DFT results

Q: What does PBEsol give for SrLi2PtPb in I4mm?
A: The bulk modulus B_0 is 38 GPa.

Q: What does PBEsol give for MgHg2Zn5Se8 in P3m1?
A: The bulk modulus B_0 is 58 GPa.

Q: What does PBEsol give for TlLi5O4 in #10?
A: The bulk modulus B_0 is 90 GPa.

Q: What does PET-OMat-S (machine-learned potential) give for GaInCdTe4 in #82?
A: The bulk modulus B_0 is 23 GPa.

Q: What does LDA give for Bi4Sb2Se3 in #164?
A: The bulk modulus B_0 is 52 GPa.

Task: estimate the PET-OMAD-S (machine-learned potential) result for CaGa2As2 in R-3m.
Answer: bulk modulus B_0 58 GPa

Task: estimate the SOGGA11 result for SnCdRhRu in #216.
Answer: bulk modulus B_0 152 GPa

Task: estimate the PET-OMat-S (machine-learned potential) result for AuScTe2 in #166.
Answer: bulk modulus B_0 39 GPa

Q: What does PBEsol give for BiBaAsB2O7 in #146?
A: The bulk modulus B_0 is 83 GPa.

Q: What does PET-OMat-S (machine-learned potential) give for Al5IrTi2 in #21?
A: The bulk modulus B_0 is 124 GPa.

Q: What does PBEsol give for Al4In3SbAs6 in #8?
A: The bulk modulus B_0 is 62 GPa.

Q: What does r²SCAN give for Cr3Ta4 in #139?
A: The bulk modulus B_0 is 225 GPa.

Task: estimate the r²SCAN result for Zn4ScSr in #47.
Answer: bulk modulus B_0 52 GPa

Task: estimate the PET-OMAD-S (machine-learned potential) result for BeSrBaAs2 in #36.
Answer: bulk modulus B_0 39 GPa

Task: estimate the PBEsol result for Zn2Pd3Cd2Mg in #71.
Answer: bulk modulus B_0 119 GPa

Q: What does PBEsol give for WBaF6 in #166 (remark: doubtful: it relaxed to a cell whose proportions differ from the given one's by over 8%)?
A: The bulk modulus B_0 is 56 GPa.

Q: What does PBEsol give for RhIr2Te3S6 in #12?
A: The bulk modulus B_0 is 103 GPa.

Task: estimate the PET-OMat-S (machine-learned potential) result for AgMgRbTe2 in #119.
Answer: bulk modulus B_0 19 GPa

Q: What does SevenNet-l3i5 (machine-learned potential) give for NiScC2 in #38?
A: The bulk modulus B_0 is 164 GPa.

Task: estimate the PET-OMAD-S (machine-learned potential) result for AlAg2BSe4 in #82.
Answer: bulk modulus B_0 69 GPa

Q: What does HSE06 give for HgCa2NAs in #123?
A: The bulk modulus B_0 is 70 GPa.

Task: estimate the HSE06 result for RbBrCl2 in R-3m.
Answer: bulk modulus B_0 11 GPa

Q: What does HSE06 give for AlLa2Si2 in #71?
A: The bulk modulus B_0 is 75 GPa.

Q: What does PBEsol give for Sn5SeTe4 in #166?
A: The bulk modulus B_0 is 49 GPa.